DFT results

With transition-state theory on rev-vdW-DF2//r²SCAN+rVV10, we obtain for tricarbonyl(trimethylenemethane)ruthenium adsorbed on a full inhibitor layer of pyridine (bound by pyridine → C5H4N* + H*; 2.0 per nm²) on a-MoO$_3$ surface (4.1 OH nm⁻²) representing the native oxide of molybdenum (1.46 nm² of surface per supercell) (remark: not checked against measurements; a structure isn't fully relaxed; one patch of a glass that a learned potential made; with estimated vibrations) a Arrhenius activation energy of molecular desorption (250 °C) of 0.63 eV, a log10 of the rate constant of molecular desorption in s⁻¹ (150 °C) of 10.0, a log10 of the rate constant of molecular desorption in s⁻¹ (250 °C) of 11.5 and a log10 of the rate constant of molecular desorption in s⁻¹ (350 °C) of 12.4.